crystal & space group & theory & volumetric mass density [g cm⁻³] & mean NN distance [angstrom] & unit cell dimension a [angstrom] & lattice parameter c [angstrom] & ⟨d$_{NN}$⟩ (Ga site, 6-fold coordination) [angstrom] \\
\hline
Ga$_2$N$_4$ScY & P4mm & DFT-r2SCAN & 5.906 & 2.030 & 3.284 & 8.585 & 2.221 \\